Calculated properties

Task: estimate the DD-PBE0 result for O_i in a melt-quenched a-InGaZnO4 model, dT/dt = -270 K/ps during the quench (site with a peroxide configuration at q = 0, O–Ga = 1.95 Å and O–Zn = 2.02 Å on one O, O–Zn = 1.95 Å and O–In = 2.15 Å on the other) (remark: a learned potential made the glass; not checked against measurements, and a related check on crystals missed; a single hole may be bound too weakly; one site in one model).
Answer: charge-state transition level (0/−1) under the CBM 1.02 eV, charge-state transition level (−1/−2) under the CBM 1.78 eV, charge-state transition level (0/−1) referenced to the VBM 2.48 eV and charge-state transition level (−1/−2) referenced to the VBM 1.72 eV